DFT results

Q: What does HISS give for Ag substituting for Au in Li2AuSn2 (Fddd) (1 in 6)?
A: The density of states within about 0.4 eV of the Fermi level is 0.203 states/eV per atom.

Task: estimate the r2SCAN result for a (100)-oriented surface of NbTe4 (P4/mcc, no. 124) (19.5 Å thin film).
Answer: calculated band gap 0.0 eV
Experiment gives bulk NbTe4 (P4/mcc) a band gap of 0 eV (metallic, no gap).

Task: estimate the PBEsol+DMFT result for a (11-20)-oriented surface of Co2NiGe2 (P-6m2, no. 187) (5.8 Å thin film) (remark: not the ground state).
Answer: largest lasting moment of a d shell in the paramagnet 0.702 μB, largest instantaneous moment of a d shell 1.538 μB and mass enhancement of the quasiparticles 2.038

Q: What does mBEEF give for ordered SnSe0.75S0.25 (Cm, no. 8) (remark: doubtful: it includes the strain energy of another functional's geometry)?
A: The energy of mixing from SnSe and SnS in the Cmcm structure is 0.387 meV/atom.

Q: What does MACE-MPA-0 (machine-learned potential) give for Sn3MoVTe10 (Cm, no. 8) (remark: doubtful: the cell and its end members may not have kept one structure)?
A: The energy of mixing from V2Sn3Te10 and Mo2Sn3Te10 in the C2/m structure is 0.236 meV/atom.

Q: What does r²SCAN+D3(BJ) give for a two-dimensional structure of RhInF6 (C2/m, no. 12) (number of layers: 3)?
A: The mean electron effective mass is 1.83 electron masses.

Q: What does PBEsol give for Pt substituting for Rh in Sr5RhAg2 (P-1) (1 in 4)?
A: The substitution energy is -1.4 eV.

Task: estimate the r2SCAN result for a (100)-oriented surface of CuTiGeSi (P4/nmm, no. 129) (3.6 Å thin film).
Answer: density of states within about 0.2 eV of the Fermi level 0.436 states/eV per atom

Task: estimate the SCAN+rVV10 result for a substitutional As impurity at the N site in CuPdBa2N (P4/mmm, no. 123) (1 of 6 replaced) (remark: doubtful: it includes the strain energy of another functional's geometry).
Answer: substitution energy 0.6 eV

Task: estimate the HSE06 result for Zn2MgS3 (Cmc2_1, no. 36).
Answer: volume 21 Å³ per atom

Q: What does SCAN+rVV10 give for a neutral Sn vacancy in Pt9InSn2 (P4/mmm) (24-atom cell)?
A: The density of states within about 0.4 eV of the Fermi level is 0.597 states/eV per atom.

Q: What does rVV10 give for a substitutional vanadium impurity at the Bi site in α-Bi2Se3 (1 of 14 replaced)?
A: The net spin moment of the cell is 2 μB and the largest spin moment on one atom is 1.966 μB.

Task: estimate the PBEsol result for Ni7Pt5 (C2/m, no. 12) (remark: without LO-TO splitting).
Answer: highest zone-center phonon frequency 257 cm⁻¹

Task: estimate the r2SCAN result for a (100)-oriented surface of AlFeLa2O6 (I4/m, no. 87) (8.1 Å thin film) (remark: not the ground state).
Answer: electron affinity 4.0 eV

Q: What does PET-OMat-S (machine-learned potential) give for WMn2 (P63/mmc)?
A: The shear modulus (Hill average) is 100.5 GPa, the Young's modulus (Hill average) is 266.9 GPa, the elastic constant C11 is 396.5 GPa, the elastic constant C12 is 193.2 GPa, the elastic constant C13 is 185.5 GPa and the elastic constant C33 is 410.9 GPa.

Task: estimate the LDA result for a substitutional Cd impurity at the Ag site in Ag3CrSe4 (P-43m, no. 215) (with 16.7% cadmium).
Answer: density of states within about 0.4 eV of the Fermi level 0.345 states/eV per atom, spin polarisation near the Fermi level 68.81 %, net spin moment of the cell 3.03 μB and largest spin moment on one atom 1.738 μB

Q: What does AM05 give for a (100) film of BaCdBiF (about 9 Å thick (on the ordered crystal's own axes), with As for the outermost Bi)?
A: The ionization potential is 2.3 eV.

Q: What does PBEsol give for a neutral Pd antisite on the Sb site (10-fold site) in Pd4Sr3Sb4 (Pmmm, no. 47) (33-atom supercell, referenced to the pure elements)?
A: The formation energy is 1.6 eV.

Task: estimate the r2SCAN result for neutral interstitial He in SnPd2Se3 (P-3, no. 147) (periodic cell with 36 atoms).
Answer: density of states within about 0.4 eV of the Fermi level 0.476 states/eV per atom

Q: What does r2SCAN give for CrAs2 (C2/m)?
A: The shortest distance between two atoms is 2.416 Å.

Q: What does MACE-MPA-0 (machine-learned potential) give for a neutral Al-on-Rh antisite (site 1 of 3) in La2Rh4Ga3Al (P-4m2) (30-atom cell, from the pure elements)?
A: The formation energy is 0.9 eV.

Q: What does HSE06 give for Cu6AgPt (P4/mmm, no. 123)?
A: The density of states within about 0.4 eV of the Fermi level is 0.183 states/eV per atom.

Q: What does r2SCAN give for a (110)-oriented surface of Ga4Rh5Ta (P4/mmm, no. 123) (8.3 Å thin film)?
A: The density of states within about 0.2 eV of the Fermi level is 0.491 states/eV per atom.

Q: What does r2SCAN give for a neutral Ag self-interstitial in Bi3GaAg3S8 (R-3m, no. 166) (periodic cell with 30 atoms)?
A: The largest shift of a host atom is 0.567 Å.

Task: estimate the mBEEF result for a substitutional Pb impurity at the Tl site in TlRbI2 (R-3m, no. 166) (1 of 7 replaced).
Answer: net spin moment of the cell 0.994 μB and largest spin moment on one atom 0.304 μB

Q: What does r2SCAN give for a neutral Pt antisite on the As site (6-fold site) in Pt2BaAs2 (I4/mmm, no. 139) (periodic cell with 30 atoms)?
A: The mean outward shift of the defect site's first shell of neighbours is 0.048 Å and the largest shift of a host atom is 0.294 Å.

Task: estimate the HSE06 result for La8As3PSe4 (C2, no. 5).
Answer: density of states within about 0.4 eV of the Fermi level 0.330 states/eV per atom

Q: What does r²SCAN+SOC give for ZrMg14Ca (P4/mmm, no. 123)?
A: The density of states within about 0.4 eV of the Fermi level is 0.542 states/eV per atom.

Q: What does r²SCAN+SOC give for a substitutional Li impurity at the Ga site in Ga2ZnMgSr (I-4m2, no. 119) (1 of 10 replaced)?
A: The density of states within about 0.4 eV of the Fermi level is 0.431 states/eV per atom.

Q: What does HSE06 give for a substitutional P impurity at the N site (site 1 of 3) in Hf4ScN5 (C2/m, no. 12) (1 of 15 replaced)?
A: The substitution energy is 3.1 eV.

Task: estimate the HSE06+D3(BJ) result for a substitutional Te impurity at the Se site (next to 2 Sn and 1 Ti) in SnTiSe4 (P2/c, no. 13) (with 6.25% tellurium).
Answer: calculated widest gap near the Fermi level 0.246 eV and calculated gap between filled and empty levels 0.246 eV

Q: What does PBEsol give for a (110)-oriented surface of AuCaSrN (Cmcm, no. 63) (10.8 Å thin film)?
A: The ionization potential is 2.5 eV.